DFT results

Within r2SCAN, ordered K₁.₅Na₀.₅MoO₄ (C2/c, #15) is found to have a formation energy of -2.28 eV/atom.

Within PBEsol, Reuss's bound at 300 K, LaRhGeSi (Cmcm, #63) is found to have a Reuss bulk modulus at 300 K by PBEsol of 113 GPa.

Ba₆AuInN₂ (Cm, #8) (pair: Au In) was studied in a learned potential, where its cost of the cheapest exchange of two atoms by a learned potential, in cells that it relaxed and DFT didn't equals -0.10 eV and its height of the lowest other order in the smallest cells, or in any if it lies clearly below the crystal, by a learned potential, in cells that it relaxed and DFT didn't equals -10 meV per atom.

Co₃PdN (Pm3̄m, #221) was studied in r2SCAN, where its spin polarisation of the current equals 4 %, its lowest plasma frequency of any direction equals 2.92 eV, its highest plasma frequency of any direction equals 2.92 eV, its resistivity times mean free path equals 14.6 10⁻¹⁶ Ω m², its resistivity times mean free path, along the best axis equals 14.6 10⁻¹⁶ Ω m² and its resistivity times mean free path, along the worst axis equals 14.6 10⁻¹⁶ Ω m².